The initial uptake of HfCl4 with no inhibitor on bare Cu(111) versus hydroxylated monoclinic HfO2(-111), with 2.3 terminal OH and 2.3 bridging OH per nm² (precursor at 10 Pa) was studied in transition-state theory on r²SCAN+rVV10 (no better than guessing on published processes) (remark: this method missed its lab check on sticking probabilities; first steps on ideal surfaces, not a film's selectivity; the limits are for a further step that takes 1 s or no time; this approach missed its lab check on selectivity; uptake on crystalline HfO2 may be too high), where its lower limit of log10 of the uptake rate on Cu(111) over that on crystalline HfO2 (150 °C) equals -3.0, its lower limit of log10 of the uptake rate on Cu(111) over that on crystalline HfO2 (250 °C) equals -5.5, its lower limit of log10 of the uptake rate on Cu(111) over that on crystalline HfO2 (350 °C) equals -7.2, its upper limit of log10 of the uptake rate on Cu(111) over that on crystalline HfO2 (150 °C) equals 0.0, its upper limit of log10 of the uptake rate on Cu(111) over that on crystalline HfO2 (250 °C) equals 0.0 and its upper limit of log10 of the uptake rate on Cu(111) over that on crystalline HfO2 (350 °C) equals 0.0.